First-principles data

Crystal, Space group, Case, Theory, E_surf [J/m²]
Bi3Se2S, No. 164, "(11-20) surface plane, film 9.0 angstroms in thickness", PBEsol, 0.4